First-principles data

r2SCAN meta-GGA gives Cu3AgNb4O12 (P1) an excess enthalpy over a mechanical mixture of P21/c CuNbO3 and P21/c AgNbO3 of 18.41 meV/atom.